compound; symmetry; case; theory; mean electron effective mass [electron masses]
Mg5HgSTe5; Pmm2; on the lattice of Cd5HgSTe5; MVS; 0.26
Na4TeO5; I4; -; hybrid DFT (HSE06); 0.48
Ga4AlP2As3; Imm2; -; DFT (r2SCAN); 0.18
monoclinic C₄H₉N₇; No. 11; -; HSE06+D3(BJ); 1.87
monoclinic C₄H₁₂Ag₂N₄O₈Pt; No. 14; under 0.5 GPa; r2SCAN+D3(BJ); 2.00
tetragonal SrLa₂S₂F₄; No. 139; -; PBEsol+D3; 0.52
monoclinic Ba₂HfSe₄; No. 11; -; DFT (r2SCAN); 0.65
triclinic Pb₄H₆Cl₁₀Si₄; No. 2; uniaxial ε_[100] = -3.6%, ε_⊥ = 0; HSE06+D3(BJ); 0.93